Calculations on O-atom loss on electron ionization of gaseous HfOF (products: HfF⁺ + O + 2 e⁻) with B2GP-PLYP-D3(BJ)//ωB97X-D3(BJ) (remark: not checked against measurements) yield an Eth (thermochemical, 0 K) of 14.54 eV.
With RPBE, we obtain for Rh self-diffusion along the coincidence interface of Rh(111) with N-terminated WC-type TaN(0001) (matched at 16:13 surface cells, rotated by 13.9°, TaN strained by 1.5% and 1.5%) (remark: the same calculation in r2SCAN missed its lab check; an idealized interface; may depend on the cell's width) a diffusion barrier of the Rh self-interstitial along [-101] of 1.29 eV and a diffusion barrier of the Rh self-interstitial along [1-21] of 1.29 eV.
Calculations on the reaction cyclo[CH2CHCHCHCHCH]* → C6H6* + H* on Ni(111) with rev-vdW-DF2 (remark: not checked against measurements) yield a reaction energy at infinite separation of the adsorbed species of -0.71 eV.
Calculations on the activated complex through which TiCl4 and Al(CH3)3 exchange ligands in the gas phase to form Ti(CH3)Cl3 and Al(CH3)2Cl (singlet path, step 2 of 2) with ωB97X-D3(BJ) yield a separation of the aluminum and chlorine atoms between which the reaction forms a bond of 2.18 Å and a bond order (Mayer) of the Al–Cl bond formed on going from reactants to products of 0.84.
Calculations on hydrogen interstitial near the heterointerface of an amorphous HfO2 film on amorphous SiO2 (2.3 Å into the amorphous SiO2 from interface 2, bonded to 1 O at charge +1, bonded to 1 Si at charge -1) with HISS (remark: one site in one model; not converged with the cell's size; its depth differs with its charge; the same calculation in HSE06 missed its lab check) yield a thermodynamic transition level ε(+1/-1) relative to the valence band maximum of amorphous HfO2 of 4.35 eV.
Calculations on an isolated system of one neutral silver atom and one neutral thallium atom (lowest electronic state found, relative to the separate atoms) with scalar-relativistic LDA (remark: not checked against measurements; lacks spin-orbit coupling, which matters here) yield an energy relative to the separated atoms at R = 2 Å of 1.310 eV, an energy relative to the separated atoms at R = 2.2 Å of -1.295 eV and an energy relative to the separated atoms at R = 2.4 Å of -2.278 eV.
Calculations on Co on Mg's site in MgAl2O4 spinel in Fd-3m (with the pure elements as reservoirs) with DFT-HSE06 (remark: a hybrid suits this metal reservoir poorly; not checked against measurements) yield a midgap formation energy of 2.40 eV, an equilibrium charge state for a mid-gap Fermi level of 0.00 e, a defect formation energy ΔHD,q (q = +2, EF = EV) of 0.21 eV, a defect formation energy ΔHD,q (q = +1, EF = EV) of 0.48 eV, a defect formation energy ΔHD,q (q = 0, EF = EV) of 2.40 eV and a defect formation energy ΔHD,q (q = -1, EF = EV) of 9.05 eV.
With DFT-r2SCAN, we obtain for an In atom (bonded to 6 O; 2.82 Å from the defect) at interstitial H (charge -1; as a hydroxyl; nearest metals Zn at 2.5 Å, Ga at 2.5 Å, In at 2.8 Å, Zn at 2.8 Å and In at 3.0 Å) in non-crystalline In–Ga–Zn oxide with [In]:[Ga]:[Zn] = 2:2:1 (remark: such values missed their lab check, which had only other elements; a learned potential made the glass; metals trap two of the electrons, and in HSE06 such forms are almost never as stable as charge +1) a ¹¹⁵In nuclear quadrupole coupling constant (C_Q) of 201 MHz and an EFG asymmetry parameter η of 0.43.
Calculations on Br-atom loss on electron ionization of gaseous CHClBr2 (products: CHClBr⁺ + Br + 2 e⁻) with B2GP-PLYP-D3(BJ)//ωB97X-D3(BJ) (remark: this method's mean absolute error is over its lab check's limit) yield an Eth (thermochemical, 0 K) of 10.59 eV.
With transition-state theory on rev-vdW-DF2//r2SCAN+rVV10, we obtain for the reaction O-H* + AlEt3 → O-AlEt2* + C2H6 (AlEt3 = triethylaluminium) on methylated a-SiO2 slab modeling SiOCH, bearing 2.8 Si-CH3 groups and 1.4 OH groups per nm² (1.45 nm² cell, gas at 10 Pa) (remark: not checked against measurements; one patch of a glass that a learned potential made; the slab may have a lower form) a −kB d ln k_des/d(1/T) of the gaseous product at 250 °C of 0.30 eV and a log10 of the first-order rate constant for desorption of the gaseous product in s⁻¹ at 250 °C of 12.0.
With HISS, we obtain for hydrogen interstitial in a-InGaZnO4 (168-atom sample no. 5) (remark: a learned potential made the glass; the activation energy is too high, to judge by measurements; the highest saddle's energy is only estimated) a percolation barrier for migration, referenced to the deepest site, charge +1 of 1.38 eV.
Calculations on the overall reaction 2 Ni(CO)4(g) + 3 SiH2I2(g) → Ni2Si(s) + 2 SiHI3(g) + 8 CO(g) + 2 H2(g) with optB88-vdW//rev-vdW-DF2 (remark: this method missed its lab check, putting depositions too far uphill) yield an electronic reaction energy ΔEr of 3.89 eV, a free energy of reaction, ΔGr, at 200 °C and a partial pressure of 1 bar for each gas of -0.84 eV, a free energy of reaction, ΔGr, at 300 °C and a partial pressure of 1 bar for each gas of -1.73 eV and a free energy of reaction, ΔGr, at 400 °C and a partial pressure of 1 bar for each gas of -2.62 eV.